## Sc$_4$BBr$_2$Cl$_3$ [C2/m]
r2SCAN meta-GGA results
bandwidth of hyperbolic dispersion: 0.56 eV
mean imaginary dielectric constant ε₂ due to interband transitions at wavelengths of 800 to 2500 nm: 1.3

## Ba2Rh6SnAs [R-3]
r2SCAN meta-GGA results
bandwidth of hyperbolic dispersion: 0.00 eV
mean imaginary dielectric constant ε₂ due to interband transitions at wavelengths of 800 to 2500 nm: 32

## Y2CuAl3 [P63/mmc]
r2SCAN meta-GGA results
bandwidth of hyperbolic dispersion: 0.00 eV
mean imaginary dielectric constant ε₂ due to interband transitions at wavelengths of 800 to 2500 nm: 36

## ScPt$_4$In$_3$ [I4/mmm]
r2SCAN meta-GGA results
bandwidth of hyperbolic dispersion: 0.00 eV
mean imaginary dielectric constant ε₂ due to interband transitions at wavelengths of 800 to 2500 nm: 52

## Bi2AsSe [R-3m]
r²SCAN+rVV10 results
bandwidth of hyperbolic dispersion: 0.00 eV
mean imaginary dielectric constant ε₂ due to interband transitions at wavelengths of 800 to 2500 nm: 46

## CaPdGa$_5$ [P4/mmm]
r2SCAN meta-GGA results
bandwidth of hyperbolic dispersion: 0.00 eV
mean imaginary dielectric constant ε₂ due to interband transitions at wavelengths of 800 to 2500 nm: 48

## Y$_4$ZnInAl$_2$ [R$\bar{3}$m]
r2SCAN meta-GGA results
bandwidth of hyperbolic dispersion: 0.00 eV
mean imaginary dielectric constant ε₂ due to interband transitions at wavelengths of 800 to 2500 nm: 20

## Pd6Al5 [Immm]
r2SCAN meta-GGA results
bandwidth of hyperbolic dispersion: 0.00 eV
mean imaginary dielectric constant ε₂ due to interband transitions at wavelengths of 800 to 2500 nm: 37

## Ca$_2$Rh$_{12}$Si$_7$ [P$\bar{6}$]
r2SCAN meta-GGA results
bandwidth of hyperbolic dispersion: 0.00 eV
mean imaginary dielectric constant ε₂ due to interband transitions at wavelengths of 800 to 2500 nm: 44

## Ca$_2$Pd$_4$AgGa$_3$ [P$\bar{4}$m2]
r2SCAN meta-GGA results
bandwidth of hyperbolic dispersion: 0.00 eV
mean imaginary dielectric constant ε₂ due to interband transitions at wavelengths of 800 to 2500 nm: 44

## Ba$_8$PdPt$_2$In [P2/m]
r2SCAN meta-GGA results
bandwidth of hyperbolic dispersion: 0.00 eV
mean imaginary dielectric constant ε₂ due to interband transitions at wavelengths of 800 to 2500 nm: 23

## Au$_5$Sn$_2$Sb$_2$ [C2/m]
r²SCAN+rVV10 results
bandwidth of hyperbolic dispersion: 0.00 eV
mean imaginary dielectric constant ε₂ due to interband transitions at wavelengths of 800 to 2500 nm: 47

## TiCuZn [P-62m]
r2SCAN meta-GGA results
bandwidth of hyperbolic dispersion: 0.00 eV
mean imaginary dielectric constant ε₂ due to interband transitions at wavelengths of 800 to 2500 nm: 41

## Ta2CuZn3 [P63/mmc]
r2SCAN meta-GGA results
bandwidth of hyperbolic dispersion: 0.00 eV
mean imaginary dielectric constant ε₂ due to interband transitions at wavelengths of 800 to 2500 nm: 46

## Ag$_2$ZnGaS$_4$ [I$\bar{4}$]
r2SCAN meta-GGA results
bandwidth of hyperbolic dispersion: 0.00 eV
mean imaginary dielectric constant ε₂ due to interband transitions at wavelengths of 800 to 2500 nm: 4.8

## CaZrPd$_2$ [P4/mmm]
r2SCAN meta-GGA results
bandwidth of hyperbolic dispersion: 0.00 eV
mean imaginary dielectric constant ε₂ due to interband transitions at wavelengths of 800 to 2500 nm: 29

## SrMg$_4$ZnIn$_2$ [R$\bar{3}$m]
r2SCAN meta-GGA results
bandwidth of hyperbolic dispersion: 0.00 eV
mean imaginary dielectric constant ε₂ due to interband transitions at wavelengths of 800 to 2500 nm: 61

## NiPdGaAl [P4mm]
r2SCAN meta-GGA results
bandwidth of hyperbolic dispersion: 0.00 eV
mean imaginary dielectric constant ε₂ due to interband transitions at wavelengths of 800 to 2500 nm: 7.3

## WNi$_9$Sn$_2$ [P4/mmm]
r2SCAN meta-GGA results
bandwidth of hyperbolic dispersion: 0.00 eV
mean imaginary dielectric constant ε₂ due to interband transitions at wavelengths of 800 to 2500 nm: 54

## Li$_3$CaZn$_8$ [P3m1]
r2SCAN meta-GGA results
bandwidth of hyperbolic dispersion: 0.00 eV
mean imaginary dielectric constant ε₂ due to interband transitions at wavelengths of 800 to 2500 nm: 65

## Sr2RhPt3Sb4 [P-4m2]
r2SCAN meta-GGA results
bandwidth of hyperbolic dispersion: 0.00 eV
mean imaginary dielectric constant ε₂ due to interband transitions at wavelengths of 800 to 2500 nm: 28

## LaPtAgAl2 [P4/nmm]
r2SCAN meta-GGA results
bandwidth of hyperbolic dispersion: 0.00 eV
mean imaginary dielectric constant ε₂ due to interband transitions at wavelengths of 800 to 2500 nm: 37

## AuGeBi [C2]
r²SCAN+rVV10 results
bandwidth of hyperbolic dispersion: 0.00 eV
mean imaginary dielectric constant ε₂ due to interband transitions at wavelengths of 800 to 2500 nm: 33

## TaNb$_2$Au [Cmmm]
r2SCAN meta-GGA results
bandwidth of hyperbolic dispersion: 0.00 eV
mean imaginary dielectric constant ε₂ due to interband transitions at wavelengths of 800 to 2500 nm: 53

## Mg$_2$InSn$_2$ [Cmmm]
r2SCAN meta-GGA results
bandwidth of hyperbolic dispersion: 0.24 eV
mean imaginary dielectric constant ε₂ due to interband transitions at wavelengths of 800 to 2500 nm: 27

## Y$_2$Zn$_3$In [Fmmm]
r2SCAN meta-GGA results
bandwidth of hyperbolic dispersion: 0.00 eV
mean imaginary dielectric constant ε₂ due to interband transitions at wavelengths of 800 to 2500 nm: 26

## La$_2$Pd$_4$GaSn$_3$ [P$\bar{4}$m2]
r2SCAN meta-GGA results
bandwidth of hyperbolic dispersion: 0.00 eV
mean imaginary dielectric constant ε₂ due to interband transitions at wavelengths of 800 to 2500 nm: 30

## Mg$_2$PdCu [P4/mmm]
r2SCAN meta-GGA results
bandwidth of hyperbolic dispersion: 0.00 eV
mean imaginary dielectric constant ε₂ due to interband transitions at wavelengths of 800 to 2500 nm: 21

## Ba$_2$MgZn$_2$ [C2/c]
r2SCAN meta-GGA results
bandwidth of hyperbolic dispersion: 0.00 eV
mean imaginary dielectric constant ε₂ due to interband transitions at wavelengths of 800 to 2500 nm: 40

## LaAgAu [Pmma]
r2SCAN meta-GGA results
bandwidth of hyperbolic dispersion: 0.00 eV
mean imaginary dielectric constant ε₂ due to interband transitions at wavelengths of 800 to 2500 nm: 39

## Sc$_2$Fe$_3$Co [P6$_3$/mmc]
r2SCAN meta-GGA results
bandwidth of hyperbolic dispersion: 0.00 eV
mean imaginary dielectric constant ε₂ due to interband transitions at wavelengths of 800 to 2500 nm: 46

## Zr$_2$TiCu [P4/mmm]
r2SCAN meta-GGA results
bandwidth of hyperbolic dispersion: 0.00 eV
mean imaginary dielectric constant ε₂ due to interband transitions at wavelengths of 800 to 2500 nm: 53